Simulation summary

TiCl4 adsorbed on hydroxylated monoclinic ZrO2(001), with 7.5 bridging OH per nm², coverage 0.93 per nm², intact
functional: r²SCAN+rVV10
remark: at best metastable, as a reacted form is lower in r2SCAN+rVV10
shortest bond length between an Cl atom of the adsorbate and an Zr atom of the surface: 2.73 Å
shortest bond length between an Ti atom of the adsorbate and an O atom of the surface: 1.87 Å
shortest O-H···Cl hydrogen bond length, from surface H to acceptor Cl: 2.23 Å
largest adsorption-induced change in Ti-Cl bond length: 0.249 Å